First-principles data

With r2SCAN meta-GGA, we obtain for SrYScTe4 (P2/m) a m<sub>e</sub>* of 0.41 mₑ. With vdW-DF2, we obtain for Zn<sub>6</sub>ZrO<sub>8</sub> (Fm-3m) a m<sub>e</sub>* of 0.18 mₑ. Calculations on NaKH<sub>2</sub> (R3m) with DFT (PBEsol) (remark: doubtful) yield a m<sub>e</sub>* of 0.48 mₑ. Calculations on Mg<sub>2</sub>Al<sub>2</sub>Se<sub>3</sub>Te<sub>2</sub> (P-3m1) with vdW-DF3-opt2 yield a m<sub>e</sub>* of 0.30 mₑ. With r2SCAN meta-GGA, we obtain for ZrSi<sub>5</sub>N<sub>8</sub> (F-43m) a m<sub>e</sub>* of 0.51 mₑ. With DFT-LDA, we obtain for Lu<sub>2</sub>S<sub>2</sub>BrI (Pmm2) a m<sub>e</sub>* of 0.57 mₑ. With r2SCAN meta-GGA, we obtain for CdInAlTe4 (I-4) a m<sub>e</sub>* of 0.17 mₑ. Calculations on NaBiZr<sub>2</sub>O<sub>6</sub> (Imm2) with AM05 (remark: doubtful) yield a m<sub>e</sub>* of 0.80 mₑ.